Simulation summary

amorphous InGaZnO4, O atom (bonded to 1 In, 2 Ga and 1 Zn; 3.75 Å from the defect) at an O vacancy (charge +2; the missing O was bonded to 1 In, 1 Ga and 1 Zn; nearest metals In at 2.1 Å, Zn at 2.2 Å, Ga at 2.4 Å, Zn at 2.9 Å and Zn at 3.0 Å) by r²SCAN (remark: not checked against measurements; a learned potential made the glass; without the cell's charged background, about 0.2 eV higher per unit of positive charge; with the core hole its sign may differ) -> initial-state O 1s binding-energy shift (relative to its element's mean in the defect-free film) -0.14 eV, initial-state O 1s binding-energy shift (relative to the same atom without the defect) 0.11 eV